Computed values

r2SCAN + SOC predicts that tetragonal Pd2OF2 in I41/amd (remark: The undoped crystal's own electrons and holes change the coefficient by 10 μV/K or more up to 10¹⁹ per cm³ at 900 K, and the second set's often at heavier doping and lower temperature too. Those values, of which some even have their sign reversed, hang on the gap, and on giving electrons and holes the same relaxation time. r2SCAN usually makes a gap too narrow. HSE06 gives these bands a gap of 2.87 eV; The holes are so heavy that they may hop rather than move in bands, which the calculation assumes) has a Seebeck coefficient at zero doping and T = 600 K of -559 μV/K and a Seebeck coefficient at zero doping and T = 900 K of -442 μV/K.
HSE06 + SOC predicts that SrMg2BiSb in P3m1 has a Seebeck coefficient along a at zero doping and T = 600 K of -193 μV/K, a Seebeck coefficient along a at zero doping and T = 900 K of -184 μV/K, a thermopower S (undoped, c direction, 600 K) of 409 μV/K and a thermopower S (undoped, c direction, 900 K) of 303 μV/K.
HSE06 + SOC predicts that rhombohedral GaSiTe in R-3m has a Seebeck coefficient along a at zero doping and T = 600 K of -542 μV/K, a Seebeck coefficient along a at zero doping and T = 900 K of -418 μV/K, a thermopower S (undoped, c direction, 600 K) of 447 μV/K and a thermopower S (undoped, c direction, 900 K) of 377 μV/K.
HSE06 + SOC gives trigonal CaMg5Bi4 in P-3m1 a Seebeck coefficient at zero doping and T = 300 K of -61 μV/K, a Seebeck coefficient at zero doping and T = 600 K of -74 μV/K and a Seebeck coefficient at zero doping and T = 900 K of -76 μV/K.